Relaxed structures from a DFT study of these cases:
- an O vacancy with added 2 H near the interface of Si4O5N2 on Si(001)
- an O vacancy near the interface of Si4O5N2 on Si(001)

They can include metastable forms and reference structures, such as a clean host or a free molecule. Learned potentials proposed many of the starting structures, and made any amorphous part.

A periodic cell (H8N22O53Si154), relaxed in r2SCAN:
237
Lattice="11.5491 0 0 0 11.5491 0 -0.5436 -0.5228 28.8671" pbc="T T T"
O 10.901 7.284 0.169
O 0.388 11.349 0.319
O 3.299 11.322 0.334
Si 10.295 11.39 0.545
Si 9.292 3.835 0.566
O 5.148 6.021 0.596
Si 4.942 11.252 0.632
Si 2.215 3.569 0.704
Si 4.571 7.532 0.657
Si 5.197 3.281 0.831
Si 9.458 7.44 1.009
Si 2.272 7.585 1.021
Si 1.843 11.351 1.132
Si 9.561 1.782 1.815
O 5.558 8.069 1.839
Si 5.474 5.234 2.04
Si 1.803 5.533 2.049
Si 9.553 9.56 1.989
Si 5.487 1.454 2.138
Si 9.38 5.505 2.228
Si 1.846 1.822 2.252
Si 5.536 9.66 2.288
Si 1.818 9.419 2.384
Si 7.586 1.714 3.263
Si 11.352 1.852 3.414
Si 7.392 5.597 3.417
Si 11.402 5.552 3.432
Si 7.613 9.643 3.4
Si 3.66 5.561 3.518
Si 11.343 9.441 3.527
Si 3.705 1.714 3.641
Si 3.691 9.56 3.74
Si 7.497 3.64 4.73
Si 7.498 7.6 4.706
Si 7.584 -0.071 4.82
Si 11.357 7.486 4.819
Si 11.363 11.44 4.783
Si 3.702 3.679 4.915
Si 11.376 3.694 4.857
Si 3.704 7.511 4.879
Si 3.646 11.437 5.056
Si 9.406 7.524 6.136
Si 1.744 3.672 6.226
Si 5.647 3.662 6.21
Si 9.413 3.692 6.158
Si 1.738 7.523 6.185
Si 5.644 7.548 6.185
Si 1.668 11.426 6.25
Si 5.662 11.417 6.222
Si 9.479 11.435 6.191
Si 5.65 5.614 7.541
Si 9.417 5.619 7.534
Si 1.709 9.466 7.529
Si 5.621 9.473 7.549
Si 9.445 9.471 7.505
Si 1.723 1.774 7.603
Si 5.628 1.76 7.588
Si 9.455 1.786 7.565
Si 1.743 5.614 7.565
Si 3.678 1.748 8.907
Si 7.537 1.754 8.936
Si 11.366 1.773 8.949
Si 3.696 5.614 8.892
Si 7.531 5.619 8.939
Si 11.355 5.62 8.912
Si 3.649 9.486 8.86
Si 7.541 9.482 8.903
Si 11.358 9.476 8.896
Si 3.681 3.67 10.248
Si 3.659 7.571 10.221
Si -0.173 -0.168 10.298
Si 3.658 -0.171 10.265
Si 7.524 -0.165 10.308
Si -0.174 3.69 10.283
Si 7.521 3.675 10.268
Si -0.171 7.573 10.257
Si 7.531 7.571 10.264
Si 5.561 -0.162 11.641
Si 9.439 3.638 11.605
Si 1.77 3.654 11.626
Si 5.593 3.68 11.613
Si 1.758 7.542 11.626
Si 5.572 7.638 11.577
Si 9.463 7.586 11.607
Si 1.766 -0.173 11.67
Si 9.457 -0.163 11.665
Si 9.488 5.602 12.836
Si 5.546 5.687 12.834
Si 1.739 1.753 13.048
Si 5.554 1.757 12.998
Si 9.444 1.754 13.037
Si 1.761 5.583 12.954
Si 1.822 9.446 13.036
Si 9.447 9.475 13.036
Si 5.579 9.502 13.059
Si 7.522 5.744 14.037
Si -0.206 5.43 14.247
Si 3.705 5.684 14.292
Si -0.132 9.386 14.326
Si -0.193 1.7 14.431
Si 7.475 1.72 14.351
Si 3.667 1.817 14.423
Si 7.512 9.568 14.423
Si 3.707 9.473 14.519
Si 7.351 3.838 15.304
Si -0.113 7.368 15.509
Si 7.527 7.534 15.562
Si 3.632 3.819 15.722
Si -0.196 11.249 15.731
Si 3.699 -0.08 15.825
Si -0.249 3.61 15.84
Si 7.534 -0.104 15.924
Si 3.745 7.484 15.859
Si 9.095 3.894 16.77
Si 5.637 4.443 16.804
Si 9.494 7.126 16.756
Si 5.789 6.802 16.941
Si 1.696 6.906 16.918
Si 1.685 0.199 17.013
H 1.637 1.697 16.979
Si 1.732 4.401 17.033
Si 9.549 -0.151 17.226
Si 5.569 -0.028 17.297
N 9.305 5.477 17.405
H 9.847 1.141 17.872
O 8.365 2.833 17.852
O 1.386 7.87 18.223
O 5.356 10.124 18.194
N 5.707 1.345 18.431
O 6.051 3.957 18.353
N 9.761 7.699 18.395
O 2.081 3.755 18.514
O 6.302 7.005 18.492
O 9.486 10.337 18.475
Si 6.943 2.623 18.632
Si 9.706 6.069 18.94
Si 1.825 0.012 19.352
Si 9.377 9.015 19.397
O 11.141 5.508 19.451
Si 4.425 9.982 19.543
N 3.558 -0.056 19.582
O 3.421 8.703 19.567
Si 1.812 8.419 19.679
Si 4.577 1.341 19.788
Si 7.144 7.114 19.877
N 1.117 1.584 19.973
Si 2.022 3.121 19.999
N 7.796 8.721 20.006
N 1.192 10.035 20.046
O 7.423 2.355 20.145
N 8.493 5.975 20.12
N 3.569 2.596 20.566
O 1.345 7.161 20.684
O 10.352 9.111 20.746
Si 0.449 5.75 20.812
O 5.417 9.767 20.801
O 7.604 -0.264 20.856
O 1.365 4.356 20.937
H 6.146 6.887 20.924
O 10.733 0.088 21.039
Si 7.019 9.792 21.079
Si -0.102 1.533 21.184
O 10.206 2.591 21.183
Si -0.075 10.21 21.198
N 5.383 1.148 21.347
Si 7.063 1.216 21.264
Si 9.001 5.702 21.733
N 10.746 5.885 22.031
H 2.909 0.576 22.062
Si 3.909 1.648 22.07
O 8.526 4.25 22.277
Si 9.158 2.778 22.429
H 0.589 1.719 22.472
O 7.926 1.722 22.531
O 8.113 6.783 22.544
O 7.287 9.314 22.618
O 0.597 10.303 22.689
Si 7.213 7.859 23.327
O 5.628 7.45 23.373
O 3.964 2.063 23.649
Si 10.954 6.185 23.724
O 9.983 2.563 23.789
H 1.198 4.693 23.768
O 10.809 7.77 24.082
Si 0.98 10.9 24.176
H 7.04 4.435 24.311
N 0.848 5.468 24.317
O 3.207 8.111 24.346
O 2.466 -0.01 24.379
O 9.632 5.571 24.458
O -0.052 0.53 24.579
Si 4.688 7.527 24.691
Si 3.568 1.066 24.918
N 7.818 7.772 24.93
Si 10.452 1.671 25.04
N 7.092 4.974 25.164
N 0.86 9.514 25.169
Si 8.366 6.109 25.321
O 4.886 0.272 25.428
O 4.582 6.039 25.372
Si 10.893 8.769 25.366
O 9.765 9.919 25.463
Si 2.178 8.518 25.558
O 9.208 0.933 25.76
N 5.358 8.629 25.83
O -0.444 2.733 26.049
Si 1.334 5.558 25.974
Si 7.037 8.841 26.049
N 7.251 10.561 26.037
O 3.022 1.976 26.139
Si 5.717 5.159 26.167
O 1.789 7.088 26.218
Si 8.878 10.997 26.305
O 2.464 4.486 26.417
Si 5.91 -0.071 26.658
O 10.868 7.914 26.733
O 2.943 9.388 26.673
N 5.087 3.688 26.799
N 8.851 6.166 26.947
Si 3.395 3.304 27.028
N -0.008 5.258 27.019
Si 4.439 9.108 27.184
O 6.47 1.309 27.299
Si -0.382 3.62 27.389
O 6.277 6.043 27.42
Si 10.442 6.51 27.432
O 7.431 8.387 27.566
Si 6.068 2.763 27.929
N 5.086 10.546 27.889
O 9.181 10.925 27.896
Si 7.609 6.802 27.956
O 4.365 7.891 28.227
O 0.704 2.854 28.287
O 9.86 3.596 28.3
O 7.417 3.453 28.489
H 1.202 7.295 28.534
N 3.188 2.993 28.743

A periodic cell (H8N22O53Si154, charge +1, net moment 1 μB), relaxed in r2SCAN:
237
Lattice="11.5491 0 0 0 11.5491 0 -0.5436 -0.5228 28.8671" pbc="T T T"
O 10.9 7.353 0.156
O 3.296 11.321 0.348
O 0.387 11.352 0.343
Si 9.287 3.854 0.541
O 5.133 6.029 0.588
Si 4.573 7.548 0.632
Si 4.943 11.264 0.617
Si 10.292 11.373 0.567
Si 2.224 3.599 0.748
Si 5.178 3.285 0.816
Si 9.457 7.465 0.997
Si 2.28 7.594 1.026
Si 1.843 11.359 1.143
Si 9.569 1.793 1.803
O 5.597 8.091 1.781
Si 5.475 5.242 2.026
Si 9.551 9.561 2.023
Si 5.493 1.464 2.135
Si 1.825 5.556 2.091
Si 9.395 5.521 2.212
Si 1.856 1.829 2.276
Si 5.548 9.664 2.278
Si 1.818 9.418 2.397
Si 7.596 1.716 3.254
Si 11.354 1.85 3.413
Si 7.404 5.595 3.401
Si 11.405 5.551 3.435
Si 7.611 9.645 3.416
Si 3.685 5.563 3.534
Si 11.347 9.439 3.543
Si 3.72 1.703 3.647
Si 3.702 9.549 3.735
Si 7.505 3.641 4.723
Si 7.504 7.593 4.706
Si 7.59 -0.066 4.824
Si 11.365 7.479 4.83
Si 11.368 11.438 4.793
Si 3.714 3.673 4.922
Si 11.377 3.691 4.861
Si 3.721 7.507 4.894
Si 3.663 11.421 5.062
Si 9.41 7.516 6.138
Si 1.751 3.66 6.222
Si 5.661 3.651 6.209
Si 9.416 3.683 6.158
Si 1.748 7.513 6.187
Si 5.66 7.54 6.193
Si 1.678 11.416 6.249
Si 5.675 11.41 6.23
Si 9.481 11.429 6.197
Si 5.656 5.6 7.541
Si 9.423 5.609 7.534
Si 1.72 9.454 7.53
Si 9.451 9.461 7.508
Si 1.733 1.764 7.602
Si 5.636 1.753 7.592
Si 9.461 1.779 7.569
Si 1.749 5.599 7.561
Si 5.635 9.464 7.554
Si 3.686 1.733 8.906
Si 7.545 1.738 8.94
Si 11.374 1.756 8.947
Si 3.702 5.593 8.884
Si 7.538 5.603 8.938
Si 11.362 5.605 8.908
Si 3.66 9.47 8.858
Si 7.55 9.466 8.91
Si 11.365 9.46 8.893
Si 3.683 3.654 10.242
Si 3.662 7.547 10.207
Si -0.162 -0.186 10.294
Si 7.531 -0.181 10.31
Si -0.164 3.673 10.278
Si 7.526 3.66 10.269
Si -0.161 7.554 10.251
Si 7.534 7.551 10.265
Si 3.665 11.361 10.26
Si 5.564 -0.185 11.639
Si 1.777 3.631 11.624
Si 9.449 3.616 11.601
Si 5.593 3.66 11.609
Si 1.77 7.516 11.62
Si 5.567 7.609 11.569
Si 9.473 7.561 11.601
Si 1.775 -0.196 11.667
Si 9.467 -0.187 11.66
Si 9.499 5.578 12.833
Si 5.54 5.663 12.832
Si 1.771 5.559 12.949
Si 1.747 1.728 13.043
Si 5.548 1.739 12.991
Si 9.456 1.728 13.029
Si 1.836 9.416 13.027
Si 9.456 9.448 13.029
Si 5.566 9.469 13.043
Si 7.525 5.717 14.026
Si -0.192 5.401 14.246
Si 7.477 1.693 14.329
Si 3.706 5.654 14.304
Si -0.115 9.347 14.315
Si -0.18 1.665 14.43
Si 3.667 1.794 14.432
Si 7.501 9.518 14.39
Si 3.707 9.451 14.528
Si 7.356 3.81 15.288
Si -0.098 7.336 15.51
Si 7.533 7.5 15.556
Si 3.639 3.791 15.741
Si -0.175 11.204 15.719
Si 3.687 -0.099 15.839
Si -0.223 3.579 15.832
Si 7.496 -0.154 15.861
Si 3.748 7.458 15.866
Si 9.116 3.865 16.74
Si 5.658 4.407 16.811
Si 9.505 7.086 16.752
Si 5.794 6.767 16.937
Si 1.701 6.887 16.943
H 1.608 1.678 16.971
Si 9.503 -0.245 17.121
Si 1.678 0.182 17.051
Si 1.744 4.37 17.072
Si 5.572 -0.055 17.297
N 9.323 5.436 17.396
H 9.748 1.068 17.719
O 8.38 2.793 17.797
O 1.389 7.871 18.229
O 5.368 10.097 18.19
N 5.742 1.318 18.427
O 6.093 3.921 18.354
N 9.771 7.652 18.387
O 9.415 10.261 18.376
O 2.066 3.709 18.547
O 6.303 6.961 18.486
Si 6.987 2.582 18.618
Si 9.717 6.027 18.939
H 10.372 2.166 19.131
Si 1.88 0.01 19.408
Si 9.36 8.98 19.359
O 11.149 5.465 19.461
Si 4.445 9.96 19.547
N 3.606 -0.063 19.597
O 3.427 8.694 19.567
Si 1.816 8.417 19.693
Si 4.625 1.335 19.797
Si 7.144 7.067 19.873
N 7.792 8.673 19.99
N 1.188 1.555 20.083
O 7.536 2.292 20.108
Si 2.055 3.105 20.058
N 8.497 5.934 20.113
N 1.219 10.037 20.06
Si 11.024 1.617 20.317
O 10.616 0.089 20.639
N 3.62 2.589 20.578
O 1.345 7.154 20.685
O 10.344 9.125 20.691
O 7.633 -0.31 20.829
Si 0.462 5.738 20.821
O 5.432 9.745 20.805
H 6.143 6.838 20.916
O 1.404 4.366 20.958
Si 7.036 9.755 21.065
Si -0.137 10.298 21.089
Si 7.143 1.182 21.248
N 5.46 1.171 21.344
O 10.493 2.519 21.556
Si 9.006 5.662 21.729
N 10.747 5.88 22.028
H 3.012 0.555 22.074
Si 3.982 1.652 22.079
O 8.574 4.188 22.24
O 8.036 1.647 22.509
Si 9.231 2.748 22.55
O 8.094 6.725 22.547
O 7.315 9.283 22.6
O 0.433 10.515 22.606
Si 7.214 7.834 23.313
O 5.624 7.447 23.357
O 4 2.09 23.652
Si 10.946 6.198 23.715
H 1.185 4.705 23.776
O 9.817 2.676 24.032
O 10.788 7.787 24.052
Si 0.92 10.989 24.108
O 2.418 0.06 24.335
H 7.052 4.416 24.345
N 0.841 5.489 24.316
O 3.205 8.136 24.303
O -0.087 0.631 24.534
O 9.629 5.588 24.462
Si 4.678 7.544 24.668
Si 3.547 1.094 24.902
N 7.806 7.779 24.921
Si 10.448 1.72 25.148
N 0.842 9.562 25.063
N 7.089 4.987 25.178
Si 8.363 6.124 25.32
Si 10.882 8.805 25.318
O 4.848 0.275 25.427
O 4.574 6.064 25.371
O 9.755 9.954 25.441
Si 2.162 8.571 25.491
N 5.341 8.653 25.806
O 9.267 0.95 25.938
Si 1.329 5.605 25.968
Si 7.021 8.86 26.03
N 7.246 10.585 26.03
O 3.005 2.013 26.123
O -0.336 2.742 26.117
Si 5.708 5.185 26.166
O 1.772 7.146 26.177
Si 8.877 10.99 26.343
O 2.451 4.532 26.439
Si 5.894 -0.057 26.641
O 2.921 9.442 26.615
O 10.87 7.965 26.7
N 5.071 3.714 26.8
N 8.85 6.209 26.945
Si 3.379 3.333 27.019
N -0.008 5.312 27.027
Si 4.405 9.133 27.149
O 6.452 1.326 27.284
Si -0.38 3.681 27.417
O 6.268 6.063 27.427
Si 10.44 6.571 27.416
O 7.402 8.412 27.554
Si 6.047 2.775 27.917
Si 7.6 6.833 27.947
N 5.069 10.557 27.876
O 9.155 10.814 27.933
O 9.798 3.643 28.232
O 4.304 7.912 28.191
O 0.633 2.932 28.408
O 7.379 3.461 28.52
H 1.207 7.29 28.538
N 3.166 3.001 28.739

A periodic cell (H8N22O53Si154), relaxed in r2SCAN:
237
Lattice="11.5491 0 0 0 11.5491 0 -0.5436 -0.5228 28.8671" pbc="T T T"
O 10.901 7.284 0.169
O 0.389 11.349 0.32
O 3.299 11.322 0.335
Si 10.296 11.39 0.545
Si 9.292 3.835 0.566
O 5.148 6.021 0.596
Si 4.942 11.252 0.632
Si 2.215 3.57 0.705
Si 4.571 7.532 0.657
Si 5.196 3.281 0.831
Si 9.458 7.44 1.01
Si 2.273 7.585 1.021
Si 1.843 11.351 1.133
Si 9.561 1.782 1.815
O 5.558 8.069 1.839
Si 5.474 5.233 2.04
Si 1.804 5.533 2.049
Si 9.553 9.56 1.989
Si 5.488 1.454 2.138
Si 9.38 5.505 2.228
Si 1.846 1.822 2.253
Si 5.536 9.66 2.288
Si 1.818 9.419 2.384
Si 7.586 1.714 3.263
Si 11.353 1.852 3.414
Si 7.393 5.596 3.417
Si 11.402 5.552 3.432
Si 7.613 9.643 3.4
Si 3.661 5.561 3.518
Si 11.344 9.441 3.527
Si 3.706 1.714 3.641
Si 3.692 9.56 3.74
Si 7.497 3.64 4.73
Si 7.499 7.6 4.706
Si 7.584 -0.071 4.82
Si 11.357 7.486 4.819
Si 11.363 11.44 4.783
Si 3.703 3.679 4.915
Si 11.376 3.694 4.857
Si 3.704 7.511 4.879
Si 3.646 11.437 5.056
Si 9.406 7.524 6.136
Si 1.745 3.672 6.227
Si 5.647 3.662 6.21
Si 9.413 3.692 6.158
Si 1.738 7.523 6.185
Si 5.644 7.548 6.185
Si 1.668 11.426 6.25
Si 5.662 11.417 6.222
Si 9.479 11.435 6.191
Si 5.651 5.613 7.541
Si 9.417 5.619 7.534
Si 1.709 9.465 7.529
Si 5.622 9.473 7.549
Si 9.445 9.47 7.505
Si 1.723 1.774 7.603
Si 5.628 1.76 7.588
Si 9.455 1.786 7.565
Si 1.743 5.614 7.565
Si 3.679 1.748 8.907
Si 7.538 1.754 8.936
Si 11.366 1.773 8.949
Si 3.696 5.613 8.892
Si 7.532 5.619 8.939
Si 11.355 5.62 8.912
Si 3.65 9.486 8.86
Si 7.541 9.482 8.903
Si 11.358 9.475 8.896
Si 3.681 3.67 10.248
Si 3.659 7.571 10.221
Si -0.173 -0.168 10.298
Si 3.658 -0.171 10.265
Si 7.524 -0.166 10.308
Si -0.173 3.689 10.283
Si 7.522 3.675 10.268
Si -0.171 7.573 10.257
Si 7.531 7.571 10.264
Si 5.561 -0.162 11.641
Si 9.439 3.638 11.605
Si 1.77 3.654 11.626
Si 5.593 3.68 11.613
Si 1.759 7.541 11.626
Si 5.572 7.638 11.577
Si 9.463 7.585 11.607
Si 1.766 -0.173 11.67
Si 9.457 -0.163 11.665
Si 9.488 5.602 12.836
Si 5.546 5.687 12.834
Si 1.739 1.753 13.048
Si 5.554 1.757 12.998
Si 9.444 1.754 13.037
Si 1.761 5.582 12.954
Si 1.822 9.446 13.036
Si 9.447 9.475 13.036
Si 5.58 9.502 13.059
Si 7.523 5.744 14.037
Si -0.206 5.43 14.247
Si 3.706 5.684 14.292
Si -0.131 9.386 14.326
Si -0.192 1.7 14.431
Si 7.476 1.719 14.351
Si 3.667 1.817 14.423
Si 7.512 9.568 14.423
Si 3.707 9.473 14.519
Si 7.351 3.838 15.304
Si -0.113 7.368 15.509
Si 7.528 7.534 15.562
Si 3.632 3.819 15.722
Si -0.196 11.248 15.731
Si 3.7 -0.08 15.825
Si -0.249 3.61 15.84
Si 7.534 -0.104 15.924
Si 3.745 7.484 15.859
Si 9.095 3.894 16.77
Si 5.637 4.443 16.804
Si 9.494 7.126 16.756
Si 5.789 6.802 16.941
Si 1.696 6.906 16.918
Si 1.685 0.199 17.013
H 1.637 1.697 16.977
Si 1.733 4.401 17.033
Si 9.55 -0.151 17.226
Si 5.569 -0.028 17.297
N 9.305 5.477 17.405
H 9.848 1.141 17.872
O 8.365 2.833 17.852
O 1.386 7.87 18.223
O 5.356 10.124 18.194
N 5.707 1.346 18.431
O 6.051 3.957 18.353
N 9.761 7.699 18.395
O 2.081 3.755 18.514
O 6.302 7.005 18.492
O 9.486 10.337 18.475
Si 6.943 2.623 18.632
Si 9.707 6.068 18.94
Si 1.826 0.012 19.352
Si 9.377 9.015 19.397
O 11.141 5.508 19.451
Si 4.425 9.982 19.544
N 3.558 -0.056 19.582
O 3.422 8.702 19.567
Si 1.812 8.419 19.679
Si 4.577 1.341 19.788
Si 7.144 7.114 19.878
N 1.118 1.584 19.973
Si 2.023 3.121 19.999
N 7.797 8.721 20.006
N 1.193 10.036 20.045
O 7.423 2.355 20.145
N 8.493 5.975 20.12
N 3.569 2.596 20.566
O 1.345 7.161 20.684
O 10.352 9.111 20.746
Si 0.449 5.75 20.813
O 5.417 9.767 20.801
O 7.604 -0.264 20.856
O 1.365 4.356 20.937
H 6.146 6.887 20.924
O 10.734 0.088 21.04
Si 7.019 9.792 21.079
Si -0.101 1.533 21.185
O 10.206 2.591 21.183
Si -0.074 10.21 21.198
N 5.383 1.148 21.347
Si 7.063 1.216 21.264
Si 9.001 5.702 21.733
N 10.746 5.885 22.032
H 2.909 0.576 22.061
Si 3.909 1.648 22.07
O 8.527 4.25 22.277
Si 9.158 2.778 22.429
H 0.59 1.719 22.473
O 7.926 1.722 22.531
O 8.113 6.783 22.544
O 7.287 9.314 22.618
O 0.598 10.303 22.688
Si 7.213 7.859 23.327
O 5.628 7.45 23.373
O 3.964 2.063 23.649
Si 10.954 6.185 23.724
O 9.983 2.563 23.789
H 1.197 4.692 23.768
O 10.809 7.77 24.082
Si 0.98 10.9 24.175
H 7.04 4.436 24.311
N 0.848 5.468 24.317
O 3.207 8.111 24.346
O 2.467 -0.01 24.378
O 9.632 5.572 24.459
O -0.052 0.53 24.578
Si 4.688 7.527 24.691
Si 3.568 1.066 24.918
N 7.818 7.772 24.93
Si 10.453 1.671 25.04
N 7.092 4.974 25.164
N 0.86 9.514 25.169
Si 8.367 6.109 25.321
O 4.886 0.272 25.428
O 4.582 6.039 25.372
Si 10.893 8.769 25.366
O 9.765 9.919 25.463
Si 2.178 8.518 25.558
O 9.209 0.933 25.761
N 5.358 8.629 25.83
O -0.442 2.733 26.049
Si 1.334 5.558 25.974
Si 7.037 8.841 26.049
N 7.252 10.562 26.037
O 3.022 1.976 26.139
Si 5.718 5.159 26.167
O 1.789 7.088 26.218
Si 8.879 10.997 26.306
O 2.464 4.486 26.416
Si 5.91 -0.071 26.659
O 10.868 7.914 26.733
O 2.944 9.388 26.673
N 5.087 3.688 26.799
N 8.851 6.166 26.947
Si 3.394 3.304 27.028
N -0.008 5.257 27.019
Si 4.439 9.109 27.184
O 6.47 1.309 27.3
Si -0.382 3.619 27.388
O 6.277 6.043 27.421
Si 10.442 6.51 27.432
O 7.431 8.388 27.566
Si 6.067 2.763 27.929
N 5.087 10.546 27.89
O 9.181 10.925 27.897
Si 7.61 6.802 27.956
O 4.365 7.891 28.227
O 0.703 2.855 28.289
O 9.857 3.594 28.296
O 7.416 3.454 28.491
H 1.203 7.296 28.535
N 3.188 2.993 28.743

A periodic cell (H8N22O53Si154), relaxed in r2SCAN:
237
Lattice="11.5491 0 0 0 11.5491 0 -0.5436 -0.5228 28.8671" pbc="T T T"
O 10.91 7.351 0.171
O 3.302 11.314 0.343
O 0.394 11.35 0.34
Si 9.298 3.851 0.57
O 5.143 6.03 0.596
Si 4.575 7.546 0.648
Si 4.948 11.258 0.635
Si 10.302 11.37 0.581
Si 5.202 3.29 0.84
Si 2.241 3.596 0.759
Si 9.467 7.463 1.019
Si 2.284 7.593 1.043
Si 1.851 11.356 1.149
Si 9.577 1.787 1.814
O 5.6 8.087 1.796
Si 5.484 5.247 2.041
Si 9.563 9.561 2.034
Si 5.498 1.459 2.141
Si 1.829 5.55 2.092
Si 9.395 5.519 2.231
Si 1.867 1.823 2.275
Si 5.554 9.664 2.285
Si 1.827 9.424 2.404
Si 7.601 1.714 3.266
Si 11.365 1.847 3.422
Si 7.406 5.601 3.421
Si 11.412 5.551 3.448
Si 7.618 9.643 3.423
Si 3.689 5.568 3.543
Si 11.359 9.433 3.556
Si 3.726 1.706 3.658
Si 3.713 9.551 3.745
Si 7.51 3.639 4.733
Si 7.509 7.596 4.722
Si 7.596 -0.068 4.833
Si 11.37 7.478 4.842
Si 11.377 11.437 4.799
Si 3.721 3.673 4.927
Si 11.386 3.687 4.867
Si 3.725 7.511 4.901
Si 3.668 11.425 5.067
Si 1.758 3.661 6.232
Si 5.666 3.652 6.22
Si 9.423 3.683 6.168
Si 1.754 7.512 6.2
Si 5.663 7.541 6.207
Si 9.418 7.515 6.153
Si 5.679 11.409 6.239
Si 9.491 11.428 6.206
Si 1.686 11.416 6.258
Si 9.429 5.607 7.548
Si 1.723 9.455 7.539
Si 9.458 9.461 7.521
Si 1.739 1.762 7.611
Si 5.644 1.752 7.602
Si 9.467 1.777 7.579
Si 1.757 5.598 7.573
Si 5.666 5.6 7.554
Si 5.64 9.465 7.567
Si 3.692 1.734 8.917
Si 3.708 5.592 8.897
Si 11.37 5.603 8.922
Si 3.663 9.471 8.87
Si 7.556 9.467 8.923
Si 11.374 9.46 8.908
Si 7.551 1.739 8.953
Si -0.167 1.758 8.959
Si 7.545 5.602 8.954
Si 3.67 7.548 10.221
Si -0.157 -0.185 10.31
Si 7.538 -0.181 10.325
Si -0.158 3.672 10.295
Si 3.693 3.653 10.257
Si 7.535 3.658 10.286
Si -0.155 7.554 10.267
Si 7.543 7.552 10.281
Si 3.671 11.362 10.273
Si 1.785 3.631 11.638
Si 9.457 3.617 11.618
Si 5.601 3.66 11.625
Si 1.777 7.515 11.633
Si 5.574 7.61 11.582
Si 9.48 7.561 11.617
Si 1.783 -0.195 11.681
Si 5.569 -0.184 11.653
Si 9.474 -0.185 11.678
Si 5.552 5.664 12.849
Si 9.507 5.579 12.852
Si 5.556 1.737 13.008
Si 9.462 1.73 13.049
Si 1.78 5.558 12.966
Si 1.843 9.417 13.041
Si 9.464 9.448 13.046
Si 1.755 1.729 13.06
Si 5.574 9.469 13.058
Si 7.534 5.718 14.041
Si 7.483 1.696 14.344
Si -0.184 5.402 14.261
Si 3.716 5.654 14.317
Si -0.106 9.348 14.329
Si -0.172 1.667 14.445
Si 3.676 1.795 14.446
Si 7.508 9.518 14.404
Si 3.715 9.449 14.541
Si 7.366 3.812 15.306
Si -0.09 7.338 15.526
Si 7.542 7.5 15.574
Si -0.168 11.205 15.734
Si 3.647 3.792 15.758
Si 7.503 -0.154 15.875
Si 3.696 -0.099 15.853
Si -0.216 3.581 15.85
Si 3.756 7.457 15.881
Si 9.126 3.867 16.753
Si 5.665 4.407 16.825
Si 9.514 7.088 16.765
H 1.621 1.678 16.994
Si 5.802 6.766 16.951
Si 1.71 6.887 16.955
Si 9.509 -0.245 17.132
Si 1.686 0.181 17.063
Si 1.75 4.371 17.083
Si 5.581 -0.056 17.307
N 9.332 5.439 17.413
H 9.753 1.067 17.73
O 8.39 2.796 17.816
O 1.399 7.869 18.247
O 5.378 10.098 18.208
N 5.75 1.317 18.442
O 6.098 3.922 18.373
N 9.783 7.655 18.403
O 9.424 10.266 18.396
O 6.309 6.961 18.503
Si 6.994 2.584 18.63
O 2.073 3.713 18.564
Si 9.728 6.029 18.952
H 10.384 2.157 19.132
Si 1.888 0.009 19.417
Si 9.369 8.982 19.373
O 11.159 5.466 19.479
N 3.613 -0.063 19.615
O 3.436 8.696 19.589
Si 4.454 9.961 19.563
Si 1.824 8.417 19.708
Si 4.634 1.335 19.809
Si 7.154 7.066 19.886
N 7.802 8.673 20.005
N 1.197 1.555 20.099
O 7.542 2.292 20.122
Si 2.064 3.106 20.071
N 8.509 5.935 20.128
N 1.227 10.038 20.077
Si 11.033 1.617 20.323
N 3.628 2.589 20.592
O 10.625 0.091 20.657
O 1.355 7.155 20.704
O 10.352 9.128 20.709
O 7.641 -0.311 20.845
Si 0.472 5.738 20.837
O 5.441 9.745 20.823
H 6.157 6.838 20.933
O 1.415 4.367 20.977
Si 7.045 9.753 21.08
Si -0.128 10.3 21.104
Si 7.149 1.182 21.26
N 5.468 1.169 21.358
O 10.495 2.527 21.554
Si 9.017 5.664 21.743
N 10.757 5.879 22.044
H 3.02 0.553 22.088
Si 3.99 1.65 22.092
O 8.58 4.19 22.254
O 8.043 1.649 22.52
Si 9.239 2.749 22.556
O 8.107 6.728 22.56
O 7.325 9.283 22.616
O 0.44 10.521 22.623
Si 7.225 7.833 23.329
O 5.636 7.445 23.37
O 4.009 2.089 23.665
Si 10.957 6.195 23.733
H 1.19 4.697 23.792
O 9.832 2.671 24.033
O 10.801 7.784 24.068
Si 0.929 10.991 24.126
O 2.427 0.063 24.349
N 0.853 5.486 24.33
O 3.217 8.132 24.312
H 7.068 4.414 24.357
O 9.639 5.585 24.475
O -0.076 0.633 24.558
Si 4.69 7.54 24.683
Si 3.558 1.096 24.919
N 7.818 7.778 24.936
N 0.853 9.56 25.074
Si 10.449 1.72 25.162
N 7.102 4.986 25.189
Si 8.375 6.122 25.337
Si 10.893 8.804 25.334
O 4.857 0.273 25.437
O 4.587 6.058 25.38
Si 2.175 8.57 25.501
O 9.766 9.953 25.453
N 5.351 8.647 25.821
O 9.264 0.946 25.94
Si 1.343 5.602 25.984
Si 7.029 8.855 26.046
N 7.253 10.58 26.04
O 3.017 2.016 26.136
O -0.356 2.752 26.133
Si 5.721 5.18 26.181
O 1.784 7.146 26.184
O 2.469 4.532 26.45
Si 8.882 10.986 26.358
O 2.934 9.442 26.62
Si 5.9 -0.062 26.658
O 10.882 7.964 26.714
N 5.087 3.709 26.812
Si 3.394 3.333 27.042
N 0.007 5.313 27.041
N 8.864 6.207 26.96
Si 4.415 9.129 27.166
O 6.456 1.321 27.295
Si -0.361 3.682 27.441
O 6.283 6.062 27.436
Si 10.453 6.569 27.435
O 7.415 8.408 27.567
Si 6.066 2.773 27.935
N 5.078 10.552 27.887
O 9.162 10.815 27.944
Si 7.614 6.829 27.966
O 4.307 7.903 28.199
O 9.843 3.66 28.294
O 0.681 2.921 28.387
O 7.417 3.452 28.502
H 1.219 7.289 28.551
N 3.191 3.004 28.755
